Calculated properties

1. AgCuAu2Sn2 (space group Cmme), (110) surface, 5.3 Å film: vdW-DF-C09 DOS within ~0.2 eV of E_F 0.393 states/eV per atom
2. PdSe2, (11-20) film, about 8 Å thick, with Pt for the outermost Pd: DFT-HSE06 DOS within ~0.2 eV of E_F 0.520 states/eV per atom
3. AlNiGe (space group #216): DFT-r2SCAN DOS within ~0.2 eV of E_F 0.330 states/eV per atom, average v_F 9.203 10⁵ m/s
4. Zn4Cr (space group #87), (110) surface plane, 12.6 Å thick film: r2SCAN+rVV10 DOS within ~0.2 eV of E_F 0.296 states/eV per atom, spin polarization near E_F -14.26 %, largest single-site spin moment (m_max) 3.681 μ_B
5. beta-niobium hemicarbide, (10-10) surface plane, 6.2 Å thick film: DFT-PBEsol DOS within ~0.2 eV of E_F 0.630 states/eV per atom
6. ZnCu4La5 (space group #123), (101) surface plane, 7.1 Å thick film: vdW-DF (remark: doubtful) DOS within ~0.2 eV of E_F 1.103 states/eV per atom
7. WVTaSi6 (space group #42), (110) surface plane, 7.9 Å thick film: DFT-HSE06 DOS within ~0.2 eV of E_F 0.335 states/eV per atom
8. In5Ag2Sr, (010)-oriented slab, thickness ≈ 12 Å, indices referred to the ordered cell, Pb substituted for the outermost In: DFT-r2SCAN DOS within ~0.2 eV of E_F 0.412 states/eV per atom